Simulation summary

substrate-free HfO2 film 8 cation layers thick, cut parallel to the (110) plane of the monoclinic P21/c crystal, bare slab subjected to a biaxial strain of +3%
functional: r2SCAN+rVV10
remark: not checked against measurements; the k-mesh can miss a band edge
mean IE of the two faces: 6.20 eV
electron affinity χ (two-surface average): 1.90 eV
calculated E_gap (counting any surface states): 4.30 eV

bismuth-doped HfO2 in the polar Pca2_1 phase, Bi on 12.5% of cation sites with compensating V_O on 3.12% of O sites, fully relaxed, one Hf28Bi4O62 special quasirandom structure (SQS), single-domain, x_1 along the long axis and x_3 along P, with P referenced to fluorite
functional: DFT-LDA
remark: not checked against measurements
elastic constant C44: 82 GPa
elastic constant C55: 43 GPa
elastic constant C66: 107 GPa

the reaction CCHCH(O)CCC* → CCCCHO* + CHC* on Ru(10-11)
functional: rev-vdW-DF2
C–C distance at the transition state (breaking bond): 2.06 Å
imaginary frequency of the transition state (magnitude, rigid slab): 560 cm⁻¹
net Bader charge of the adsorbate at the transition state: -1.73 e
ZPVE correction to the forward barrier height: -0.09 eV

bare TiN(100), reaction C2H5O* + H2O → EtOH + OH* at a full inhibitor layer of ethanol (bound by EtOH → C2H5O* + ½ H2; 6.7 per nm²), 1.78 nm² cell
functional: optB88-vdW//r2SCAN+rVV10
remark: r2SCAN+rVV10 missed its lab check on layers' densities and losses; the reference surface relaxed to a lower form
surface reaction barrier starting from the adsorbed state: 0.20 eV
TS energy relative to separated reactants: -0.73 eV
E(adsorbed products) − E(separated reactants): -0.74 eV
reaction energy to the fully separated products, referenced to the separated reactants: 0.58 eV
E_des of the gaseous product: 1.32 eV

V_O near the orthorhombic Hf0.5Zr0.5O2(100)/amorphous SiO2 interface, distance from interface 2 into o-Hf0.5Zr0.5O2: 3.0 Å, site bonded to 2 hafnium and 1 zirconium atoms
functional: TASK
remark: one site in one model; the same calculation in HSE06 missed its lab check
trap level Et(+2/+1) referenced to EV of orthorhombic Hf0.5Zr0.5O2: 3.82 eV

elemental silicon, Ge-vacancy complex (Ge_{Si}–v_{Si}), ground-state configuration in each charge state
functional: hybrid DFT (HSE06)
defect relaxation volume in charge state +1 at EF = E_VBM: -7.6 Å^3
charge-state +1 relaxation volume, Fermi level pinned to the conduction band edge: -10.5 Å^3
lower bound over defect orientations of the formation energy change per unit tensile biaxial strain in the (001) plane, charge +1, Fermi level at VBM: 26 meV/%
upper bound over defect orientations of the formation energy change per unit tensile biaxial strain in the (001) plane, charge +1, Fermi level at VBM: 118 meV/%
rate of change of the formation energy with uniaxial-stress tensile strain along [110], q = +1, Fermi energy at the valence band edge, lowest value over orientations: -13 meV/%
maximum strain derivative of the defect formation energy over orientations, uniaxial tension along [110], charge state +1, Fermi level at the VBM: 108 meV/%

tetragonal zirconium oxide, substitutional Be impurity at the Zr site
functional: DD-RSH-CAM
remark: this charge state isn't settled
shortest Be–O bond length, q = +4: 1.52 Å
displacement of Be from the lattice site in charge state +4: 1.10 Å
shortest Be–O bond length, q = +3: 1.56 Å
displacement of Be from the lattice site in charge state +3: 0.84 Å
shortest Be–O bond length, q = -2: 1.61 Å
displacement of Be from the lattice site in charge state -2: 1.01 Å

Cu2O in Pn-3m, Fe on Cu's site
functional: hybrid DFT (HSE06)
remark: spin-orbit coupling matters here, and is left out; less sure for a partly filled d or f shell; this method missed its lab check
(+/0) level relative to the valence band maximum: 0.98 eV
(+/0) level's depth below the conduction band minimum: 1.05 eV

an isolated pair of neutral Sc and Ir atoms, lowest electronic state found, relative to the separate atoms
functional: scalar-relativistic MP2
remark: not checked against measurements
interaction energy ΔE_int at 0.7 Å: 669.3 eV
interaction energy ΔE_int at 0.8 Å: 384.0 eV
interaction energy ΔE_int at 0.9 Å: 224.5 eV

W-alloyed Mo(110), with a top-layer W fraction of 0.25
functional: r2SCAN+rVV10
remark: the added element's arrangement is assumed
work function φ: 4.82 eV

elementary step SiHI* → SiH* + I* on the Si-terminated (011) surface of MnP-type RhSi (axes b < a < c)
functional: r2SCAN+rVV10//rev-vdW-DF2
remark: not checked against measurements
ΔE of reaction with adsorbates at infinite separation: 0.06 eV

amorphous Al2O3 with 7.2 OH/nm², (diethylamino)trimethylsilane adsorbed, 1.11 nm² surface unit cell, gas-phase pressure of 10 Pa
functional: transition-state theory on ωB97M-V//r2SCAN+rVV10
remark: not checked against measurements; one patch of a glass that a learned potential made; the slab has a lower form
log10(θ) at adsorption-desorption equilibrium for the intact molecule, 250 °C, reactions ignored: -4.8